Cu-site Se in stannite-type copper zinc tin sulfide (1 of 10 replaced) was studied in r²SCAN, where its substitutional energy equals 2.61 eV.
Within r²SCAN, Cd-site Hg in ZnCdSi2P4 in I-4, No. 82 (1 of 5 replaced) is found to have a substitutional energy of 0.62 eV.
Zr-site Hf in Al3FeZr2 in R-3m, No. 166 (1 of 8 replaced) was studied in BEEF-vdW (remark: doubtful: it includes the strain energy of another functional's geometry), where its substitutional energy equals 0.13 eV.
In substituting for V in VIr3 in Pm-3m (1 in 8) was studied in r²SCAN, where its substitutional energy equals 1.81 eV.